DFT results

Sc-substituted GaN in the layered hexagonal phase, kept flat, with Sc at 8.33% cation-site occupancy, zero stress, one Ga44Sc4N48 special quasirandom structure (SQS) by r2SCAN+rVV10 => V per cation 22.47 Å3, axial ratio c/a 1.394
polar orthorhombic (Pca21) Hf0.5Zr0.5O2 with In on 12.5% of the cation sites and Nb on 12.5% of the cation sites, stress-free, one quasi-random Hf12Zr12In4Nb4O64 cell, uniform polarization reversal with oxygen crossing the cation planes, through Pbcm by r2SCAN+rVV10 => volume per cation at the transition state 32.70 Å3, theoretical electronic band gap (at the transition state) 3.55 eV
HfO2 (polar orthorhombic Pca2₁) doped with Sc on 6.25% of the cation sublattice and charge-balanced by vacancies on 1.56% of O sites, stress-free, single Hf30Sc2O63 special quasirandom structure, lowest-barrier path found without constraints for polarization reversal in 32 formula units by r2SCAN+rVV10 => volume per cation at the transition state 32.86 Å3, theoretical electronic band gap (at the transition state) 3.90 eV
wurtzite Al0.75Sc0.25N with P on 2.08% of the anion sites, stress-free, one quasi-random Al36Sc12PN47 cell by r2SCAN+rVV10 => V per cation 22.74 Å3, axial ratio c/a 1.545, mean wurtzite u value 0.3927
B-substituted Al0.67Sc0.33N in the layered hexagonal phase, kept flat, with B at 8.33% cation-site occupancy, epitaxial constraint: wurtzite-phase (0001), biaxial strain +3%, single quasirandom configuration, Al28Sc16B4N48 by r2SCAN+rVV10 => V per cation 21.53 Å3, axial ratio c/a 1.332, (σ_xx + σ_yy)/2 with z along the plane normal, tensile positive -1.4 GPa
gallium-doped zinc blende Al0.67Sc0.33N, 25 at.% on the cation sublattice, zero stress, one Al20Sc16Ga12N48 special quasirandom structure (SQS) by r2SCAN+rVV10 => V per cation 23.73 Å3
ZrO2:Ti (Pca2₁, Ti on 6.25% of cation sites), (001) thin film, in-plane biaxial strain +3%, one Zr30Ti2O64 quasirandom supercell, homogeneous ferroelectric switching along the Pbcm path in which O²⁻ penetrates the cation planes by r2SCAN+rVV10 => volume per cation at the transition state 33.80 Å3, theoretical electronic band gap (at the transition state) 2.96 eV
tetragonal P42/nmc HfO2 with Ti substituting 6.25% of the cations, epitaxially strained to the (001) plane of the polar phase at 0% biaxial strain, in its own lowest-energy orientation, single Hf30Ti2O64 SQS by r2SCAN+rVV10 (remark: the tetragonal cell is distorted, and is tetragonal only on average) => V per cation 33.08 Å3, (σ_xx + σ_yy)/2 with z along the plane normal, tensile positive -0.8 GPa
B-doped wurtzite Al0.67Sc0.33N with B on 16.7% of cation sites, film orientation (0001), biaxial strain +1%, one Al24Sc16B8N48 SQS, switching path: uniform, via layered hexagonal by r2SCAN+rVV10 => volume per cation at the transition state 20.68 Å3, axial ratio c/a at the transition state 1.391, theoretical electronic band gap (at the transition state) 1.75 eV
t-ZrO2:Ga (P42/nmc) with 12.5% Ga on the cation sublattice and 3.12% charge-compensating V_O on the O sublattice, epitaxially strained to the (001) plane of the polar phase at 0% biaxial strain, in its own lowest-energy orientation, single Zr28Ga4O62 SQS by r2SCAN+rVV10 (remark: the tetragonal cell is distorted, and is tetragonal only on average) => V per cation 33.67 Å3, (σ_xx + σ_yy)/2 with z along the plane normal, tensile positive 2.9 GPa
ZrO2 (polar orthorhombic Pca2₁) doped with Pb on 9.38% of the cation sublattice and charge-balanced by vacancies on 4.69% of O sites, cell relaxed to zero stress, single Zr29Pb3O61 SQS, all units switched together through Pbcm, oxygen penetrating the cation planes by r2SCAN+rVV10 => volume per cation at the transition state 33.80 Å3, theoretical electronic band gap (at the transition state) 3.12 eV
tetragonal (P42/nmc) ZrO2 with Sr on 6.25% of the cation sites and compensating vacancies on 3.12% of the O sites, clamped to the polar phase's (111) plane at -2% biaxial strain, in its own lowest orientation, one quasi-random Zr30Sr2O62 cell by r2SCAN+rVV10 (remark: the tetragonal cell is distorted, and is tetragonal only on average) => V per cation 33.80 Å3, (σ_xx + σ_yy)/2 with z along the plane normal, tensile positive -2.8 GPa
(In, Lu)-codoped w-AlN with In on 4.17% and Lu on 4.17% of cation sites, zero stress, one Al44In2Lu2N48 special quasirandom structure (SQS) by r2SCAN+rVV10 => V per cation 21.54 Å3, axial ratio c/a 1.596, mean wurtzite u value 0.3826
(Be, Hf)-codoped w-AlN with Be on 16.7% and Hf on 16.7% of cation sites, stress-free, single Al32Be8Hf8N48 special quasirandom structure, lowest-barrier path found without constraints for polarization reversal in 48 formula units by r2SCAN+rVV10 => volume per cation at the transition state 21.51 Å3, axial ratio c/a at the transition state 1.566, theoretical electronic band gap (at the transition state) 2.92 eV
polar orthorhombic (Pca2_1) ZrO2, Sn on 6.25% of cation sites, uncompensated O vacancies on 1.56% of O sites, cell relaxed to zero stress, single Zr30Sn2O63 SQS, all units switched together through Pbcm, oxygen penetrating the cation planes by r2SCAN+rVV10 => volume per cation at the transition state 33.09 Å3, theoretical electronic band gap (at the transition state) 2.97 eV
La,Gd-codoped polar orthorhombic (Pca2_1) HfO2 with La on 3.12% and Gd on 3.12% of the cation sites and compensating vacancies on 1.56% of the O sites, cell relaxed to zero stress, single Hf30LaGdO63 SQS, all units switched together through Pbcm, oxygen penetrating the cation planes by r2SCAN+rVV10 (remark: 4f levels left out) => volume per cation at the transition state 32.93 Å3, theoretical electronic band gap (at the transition state) 3.94 eV
Al,Ce-codoped polar orthorhombic (Pca2_1) HfO2 with Al on 6.25% and Ce on 3.12% of the cation sites and compensating vacancies on 1.56% of the O sites, stress-free, single Hf29Al2CeO63 special quasirandom structure, lowest-barrier path found without constraints for polarization reversal in 32 formula units by r2SCAN+rVV10 => volume per cation at the transition state 33.23 Å3, theoretical electronic band gap (at the transition state) 2.30 eV
Hf0.5Zr0.5O2 in the orthorhombic Pbcn structure with 6.25% Gd and 6.25% Ta substitution on the cation sublattice, zero stress, one Hf14Zr14Gd2Ta2O64 special quasirandom structure (SQS) by r2SCAN+rVV10 => V per cation 36.73 Å3
tetragonal P42/nmc Hf0.5Zr0.5O2 with Ti substituting 6.25% of the cations, epitaxially strained to the (001) plane of the polar phase at -3% biaxial strain, in its own lowest-energy orientation, single Hf15Zr15Ti2O64 SQS by r2SCAN+rVV10 => V per cation 32.59 Å3, (σ_xx + σ_yy)/2 with z along the plane normal, tensile positive -9.8 GPa
ZrO2 (polar orthorhombic Pca2₁) doped with Ca on 3.12% of the cation sublattice and charge-balanced by vacancies on 1.56% of O sites, epitaxially strained to the (001) plane of the polar phase at 0% biaxial strain, in its own lowest-energy orientation, single Zr31CaO63 SQS by r2SCAN+rVV10 => V per cation 34.07 Å3, (σ_xx + σ_yy)/2 with z along the plane normal, tensile positive 0.0 GPa
polar orthorhombic (Pca21) HfO2 with Si on 6.25% of the cation sites, stress-free, one quasi-random Hf30Si2O64 cell by r2SCAN+rVV10 => V per cation 32.97 Å3, mean polar shift of the anions from ideal fluorite positions 0.221 Å
Sc-doped wurtzite AlN with Sc on 41.7% of cation sites, (0001)-oriented film at -3% biaxial strain, single Al28Sc20N48 special quasirandom structure by r2SCAN+rVV10 => V per cation 23.11 Å3, axial ratio c/a 1.616, mean wurtzite u value 0.3824, (σ_xx + σ_yy)/2 with z along the plane normal, tensile positive -8.3 GPa
HfO2:Ce (Pca2₁, Ce on 6.25% of cation sites), film orientation (111), +1% biaxial strain, single quasi-random Hf30Ce2O64 supercell, lowest unconstrained path located for switching 32 formula units by r2SCAN+rVV10 => volume per cation at the transition state 33.86 Å3, theoretical electronic band gap (at the transition state) 2.10 eV
polar orthorhombic Hf0.5Zr0.5O2 (space group Pca2₁), (001) film, +1% biaxial strain, Hf16Zr16O64 SQS cell, homogeneous polarization switching with polar and spacer layers interchanged by r2SCAN+rVV10 => volume per cation at the transition state 34.07 Å3, theoretical electronic band gap (at the transition state) 4.87 eV